DFT results

formula & space group & system & method & a$_{iso}$(¹⁷O) [MHz] & anisotropic part b of the ¹⁷O hyperfine interaction (A∥ = a$_{iso}$ + 2b) [MHz] & ¹⁷O quadrupole coupling constant [MHz] & asymmetry parameter η & net unpaired spin inside the atomic Voronoi polyhedron [electrons] & net s-electron spin within the atom's projector augmented-wave sphere [electrons] \\
\hline
monoclinic HfO2 & P21/c & In on Hf's site next to N on O's site, charge +3, spin 1/2, on the O site with 3 Hf at a mean 2.08 Å, about C1 symmetry, nucleus: O with 4 Hf at 2.11 to 2.26 Å, 2.52 Å from the atom with the most spin & HSE06 & -9.66 & -3.28 & -1.09 & 0.63 & 0.018 & 0.001 \\